Simulation summary

Q: What does r²SCAN give for (Be, Hf)-codoped w-GaN with Be on 8.33% and Hf on 8.33% of cation sites (stress-free, one quasi-random Ga40Be4Hf4N48 cell) (remark: not checked against measurements)?
A: The thickness-extensional coupling factor squared, k_t² is 2.2 %.

Q: What does HSE give for (Sr, Zr)-codoped w-GaN with Sr on 8.33% and Zr on 8.33% of cation sites (stress-free, one quasi-random Ga40Sr4Zr4N48 cell) (remark: not checked against measurements)?
A: The thickness-extensional coupling factor squared, k_t² is 2.4 %.

Q: What does r2SCAN+rVV10 give for Ca-doped wurtzite ZnO with Ca on 25% of cation sites ((0001) film at +2% biaxial strain, one quasi-random Zn36Ca12O48 cell) (remark: not checked against measurements)?
A: The thickness-extensional coupling factor squared, k_t² is 23.4 %.

Task: estimate the r2SCAN+rVV10 result for Cr-doped wurtzite GaN with Cr on 8.33% of cation sites (stress-free, one quasi-random Ga44Cr4N48 cell) (remark: not checked against measurements; the gap is narrow, which makes responses unsure).
Answer: thickness-extensional coupling factor squared, k_t² 1.7 %